Calculated properties

Formula, Case, Method, Remark, Result
hydroxylated α-quartz SiO2(0001) (9.7 geminal silanols/nm²), "etch step (*O)2SiF2 + ClF3(g) → (*O)SiF3 + *OClF2 (ClF3 breaking the Si-O back bond), 1.44 nm² surface cell", transition-state theory on RPBE//r2SCAN+rVV10, r2SCAN+rVV10 missed its lab check on barriers; a lower path may exist; this method's largest rise lies between other states, "log10 of the rate of crossing the barrier in s⁻¹ (from the gas at 1 Torr, per free site, 25 °C) -30.6; log10 of the rate of crossing the barrier in s⁻¹ (from the gas at 1 Torr, per free site, 250 °C) -17.4; log10 of the rate of crossing the barrier in s⁻¹ (from the gas at 1 Torr, per free site, 600 °C) -10.1; log10 of the rate constant of crossing the barrier in s⁻¹ (from the adsorbed state, 25 °C) -20.5"
2×2 adatom structure of clean Ge(111), "reaction H2Se(g) → SeH* + H* (dissociative adsorption; SeH goes to the Ge adatom and H to the Ge rest atom) at an adatom and the nearest rest atom (bare Ge and bare Ge), 1.66 nm² surface cell", transition-state theory on RPBE//r2SCAN+rVV10, r2SCAN+rVV10 missed its lab check on barriers, "log10 of the rate of crossing the barrier in s⁻¹ (from the gas at 1 Torr, per free site, 300 °C) 0.4; log10 of the rate of crossing the barrier in s⁻¹ (from the gas at 1 Torr, per free site, 400 °C) 0.6; log10 of the rate of crossing the barrier in s⁻¹ (from the gas at 1 Torr, per free site, 500 °C) 0.8"